Calculated properties

DFT (r2SCAN) gives beta-niobium subnitride a density of states within about 0.2 eV of the Fermi energy of 0.361 states/eV per atom.